* Al₄NP₂Sb (space group P3m1), on the lattice of Ga4NP2Sb: mBEEF theoretical VBM–CBM gap 0.00 eV
* Ba₂Bi₂F₂IrRh (space group P-4m2): PET-MAD-S 1.6 (machine-learned potential) Voigt–Reuss–Hill shear modulus 22.23 GPa, VRH-averaged elastic modulus E 58.64 GPa, C11 95.15 GPa, C12 31.18 GPa, C13 47.60 GPa, C33 54.91 GPa
* FeCu (space group P4/mmm): EAM (force field) bulk modulus 122 GPa
* OP₃Zr₄ (space group Cmmm): PET-OMat-S (machine-learned potential) volume per atom 17.0 Å^3/atom